Formula, Case, Theory, Result
second transition state in the aqueous cleavage of the Si-O bond of Si(CH3)2-O in the ring Si(CH3)2O(SiH2O)2 (a cluster model of a low-k organosilicate) by HF, "3 further explicit waters, etchant at 1 mol/L, associative path; at this point: Si-O breaks and 2 H transfers", B3LYP-D4/C-PCM, Si-O bond distance (bond to the leaving group) 1.963 Å; imaginary-mode frequency νi (magnitude) 340 cm^-1
intermediate in the aqueous cleavage of the Si-O bond of Si(OH)3-OPO(OH)2 (a cluster model of phosphosilicate glass) by F⁻, "3 further explicit waters, etchant at 1 mol/L, associative path; at this point: adduct", B3LYP-D4/C-PCM, Si-O bond distance (bond to the leaving group) 1.803 Å; new-bond length d(Si–F) 1.723 Å; angle between the newly formed bond and the leaving-group bond 176 deg
gas-phase reaction Si(CH3)3(N(CH3)2) + SiH3OH → Si(CH3)3(OSiH3) + HN(CH3)2, "second reactant: a molecular model of a lone silanol, in its smallest model; surface modeled: silica", ωB97X-D3(BJ), d(Si–O) of the new bond in the first product 1.66 Å; MBO(Si–O) for the new bond in the first product 1.06; Hirshfeld charge of the reaction-site Si atom in the first product 0.46 e; distance between the newly bonded H and N atoms in the second product 1.01 Å; Mayer bond index for the H-N bond formed in the second product 0.98
third intermediate in the aqueous cleavage of the Si-O bond of Si(NH2)2(OH)-OSiH3 (a cluster model of silicon oxynitride) by water (helped by H3PO4), "3 further explicit waters, etchant at 1 mol/L, associative path; at this point: adduct", B3LYP-D4/C-PCM, Si-O bond distance (bond to the leaving group) 1.736 Å
third transition state in the aqueous cleavage of the Si-O bond of SiF3-OPO(OH)2 (a cluster model of phosphosilicate glass) by F⁻, "3 further explicit waters, etchant at 1 mol/L, associative path; at this point: Si-F forms and H transfer", B3LYP-D4/C-PCM, Si-O bond distance (bond to the leaving group) 1.761 Å; imaginary-mode frequency νi (magnitude) 148 cm^-1; length of the partially formed Si-F bond 2.295 Å; angle of the bond being formed to the leaving-group bond 86 deg
intermediate in the aqueous cleavage of the Si-O bond of Si(OSiH3)2(SiH3)-OSiH3 (a cluster model of silicon's native oxide) by OH⁻, "3 further explicit waters, etchant at 1 mol/L, associative path; at this point: adduct", B3LYP-D4/C-PCM, Si-O bond distance (bond to the leaving group) 1.814 Å
precursor complex for gas-phase conversion of Si(OCH3)3(CH2CH2CH3) and SiH(OSiH3)3 into SiH(OCH3)2(CH2CH2CH3) and Si(OCH3)(OSiH3)3, singlet; second reactant: a molecular model of a hydride; surface modeled: silica, ωB97X-D3(BJ), r(Si–O) of the scissile bond 1.65 Å; silicon-oxygen bond order from Mayer analysis for the bond that the reaction breaks 1.09; r(Si–H) of the scissile bond 1.47 Å; silicon-hydrogen bond order from Mayer analysis for the bond that the reaction breaks 0.98; r_Si–H (bond formed during the reaction) 4.10 Å; MBO(Si–H) for the bond formed during the reaction 0.00
second intermediate in the aqueous cleavage of the Si-O bond of Si(OH)3-OCH3 (a cluster model of deposited SiO2) by water, "3 further explicit waters, in pure water, associative path; at this point: adduct", B3LYP-D4/C-PCM, Si-O bond distance (bond to the leaving group) 2.059 Å
the second intermediate in the aqueous cleavage of the Si-O bond of Si(OH)3-OSi(OH)3 (a cluster model of SiO2) by HF with HCl, "3 further explicit waters, etchant at 1 mol/L, its parts already together, associative path; at this point: adduct", B3LYP-D4/C-PCM, Si-O bond distance (bond to the leaving group) 1.895 Å; new-bond length d(Si–F) 1.689 Å; angle between the newly formed bond and the leaving-group bond 178 deg
second intermediate in the aqueous cleavage of the Si-O bond of Si(OH)2F-OSiH3 (a cluster model of SiO2) by water (helped by H2PO4⁻), "3 further explicit waters, etchant at 1 mol/L, associative path; at this point: adduct", B3LYP-D4/C-PCM, Si-O bond distance (bond to the leaving group) 1.783 Å
third transition state in the aqueous cleavage of the Si-O bond of Si(OH)F2-OSiH3 (a cluster model of SiO2) by HF with H3PO4, "3 further explicit waters, etchant at 1 mol/L, its parts already together, associative path; at this point: Si-O breaks", B3LYP-D4/C-PCM, Si-O bond distance (bond to the leaving group) 2.247 Å; imaginary-mode frequency νi (magnitude) 97 cm^-1
second transition state in the aqueous cleavage of the Si-O bond of SiF3-OSi(OH)3 (a cluster model of SiO2) by HF with acetic acid, "3 further explicit waters, etchant at 1 mol/L, its parts already together, associative path; at this point: Si-O forms", B3LYP-D4/C-PCM, Si-O bond distance (bond to the leaving group) 1.658 Å; imaginary-mode frequency νi (magnitude) 70 cm^-1; length of the partially formed Si-O bond 2.752 Å; angle of the bond being formed to the leaving-group bond 75 deg